## Mo₃WSe₅Te₃ in P3m1, neutral v(Se) defect (site 2 of 5), 36-site supercell, all Δμ = 0 relative to the elemental phases
rev-vdW-DF2 results
ΔEf: 3.2 eV

## spinel cadmium indium oxide, neutral v(In) defect, 28-site supercell, all Δμ = 0 relative to the elemental phases
PBE results
ΔEf: 8.3 eV

## Cd2SeS in P-4m2, neutral Se vacancy (site 2 of 2), 24-atom cell, from the pure elements
PBEsol results
remark: doubtful
ΔEf: 2.5 eV

## Ge₃C in P6̄m2, neutral v(C) defect, 32-atom simulation cell, Ge-rich chemical potentials
MACE-MPA-0 (machine-learned potential) results
ΔEf: 1.3 eV

## MgGeSSe in R3m, neutral v(Ge) defect, 28-site supercell, all Δμ = 0 relative to the elemental phases
PBE results
ΔEf: 0.7 eV

## tantalum digermanide in P3₂12, neutral v(Ge) defect, 27-atom simulation cell, Ge-rich chemical potentials
PBEsol results
ΔEf: 1.5 eV

## AlBN₂ in P3m1, neutral B(Al) defect, 36-site supercell, all Δμ = 0 relative to the elemental phases
PBE results
remark: doubtful: it includes the strain energy of another functional's geometry
ΔEf: -0.1 eV

## ordered InP₀.₂₅As₀.₇₅ in I4̄2m, neutral As(P) defect, 32-site supercell, all Δμ = 0 relative to the elemental phases
PBEsol results
remark: doubtful: it includes the strain energy of another functional's geometry
ΔEf: -0.1 eV

## Hf3Nb5N8 in Pmm2, neutral Nb vacancy (site 3 of 4), 32-atom cell, from the pure elements
PBE results
remark: doubtful: it includes the strain energy of another functional's geometry
ΔEf: 1.5 eV

## ordered Sc₀.₅In₀.₅N in R3̄m, neutral Sc(In) defect, 32-site supercell, all Δμ = 0 relative to the elemental phases
PBEsol results
ΔEf: -4.2 eV

## ordered WS₀.₅Se₁.₅ in P3m1, neutral v(Se) defect (site 2 of 3), 24-site supercell, all Δμ = 0 relative to the elemental phases
SevenNet-0+D3(BJ) (machine-learned potential) results
ΔEf: 3.0 eV

## GeSi2C2Sn in P3m1, neutral C-on-Ge antisite, 24-atom cell, from the pure elements
PET-MAD-S 1.6 (machine-learned potential) results
ΔEf: -0.2 eV

## ordered In₀.₅Al₁.₅O₃ in R3, neutral v(Al) defect (site 2 of 3), 40-site supercell, all Δμ = 0 relative to the elemental phases
PBE+D3(BJ) results
remark: doubtful: it includes the strain energy of another functional's geometry
ΔEf: 12.4 eV

## TaNbO5 in Pm, neutral O vacancy (next to 2 Ta), under +1% of biaxial strain in the (001) plane (on the ordered crystal's own axes), 28-atom cell, from the pure elements
PBE results
remark: doubtful: it includes the strain energy of another functional's geometry
ΔEf: 5.0 eV

## CdBa₃F₈ in Pm, neutral v(F) defect (site 6 of 8), 24-site supercell, all Δμ = 0 relative to the elemental phases
SevenNet-l3i5 (machine-learned potential) results
ΔEf: 4.9 eV

## AuPd in R3̄m, neutral Oᵢ defect, +0.8% biaxial strain in the (0001) plane (cubic {111}), 32-atom supercell, Au-rich conditions
r²SCAN results
remark: doubtful: it includes the strain energy of another functional's geometry
ΔEf: 1.3 eV

## ZnCdMgO₃ in P3̄m1, neutral Cd(Mg) defect, 48-site supercell, all Δμ = 0 relative to the elemental phases
PBEsol results
remark: doubtful: it includes the strain energy of another functional's geometry
ΔEf: 3.6 eV

## Al₃In₂As₂Sb₃ in Cm, neutral As(In) defect (next to 4 Sb), 30-site supercell, all Δμ = 0 relative to the elemental phases
MACE-MPA-0+D3(BJ) (machine-learned potential) results
ΔEf: 0.9 eV

## ordered Sn₀.₂Si₀.₈C in R3m, neutral Cuᵢ defect, 30-site supercell, all Δμ = 0 relative to the elemental phases
MACE-MPA-0 (machine-learned potential) results
ΔEf: 3.8 eV

## HgCd₃S₃Se in P3m1, neutral v(Hg) defect, 32-site supercell, all Δμ = 0 relative to the elemental phases
r²SCAN results
remark: doubtful
ΔEf: 2.8 eV

## 2H graphite (carbon), neutral Fᵢ defect, 48-site supercell, all Δμ = 0 relative to the elemental phases
rev-vdW-DF2 results
ΔEf: 0.5 eV

## ordered Ge₁.₅Si₁.₅N₄ in Pm, neutral v(N) defect (site 5 of 8), 28-site supercell, all Δμ = 0 relative to the elemental phases
PBE results
remark: doubtful: it includes the strain energy of another functional's geometry
ΔEf: 5.3 eV

## MoWSeTe₃ in P3m1, neutral W(Te) defect (site 1 of 3), 24-site supercell, all Δμ = 0 relative to the elemental phases
rev-vdW-DF2 results
ΔEf: 4.6 eV

## wurtzite InAs in P63mc, neutral In interstitial, under -3% of biaxial strain in the (0001) plane, 36-atom cell, In-rich
PW91 results
remark: doubtful: it includes the strain energy of another functional's geometry
ΔEf: 2.5 eV